Computed values

| Formula | Case | Theory | Remark | Vertical emission energy if radiative (electron capture at charge -1) [eV] |
|---|---|---|---|---|
| anatase titanium dioxide | Ni$_{\mathrm{Ti}}$ defect, net spin moment: 1 μB for charge -1, 2 μB for charge -2 | DD-r2SCAN | such values missed their lab check | 1.13 |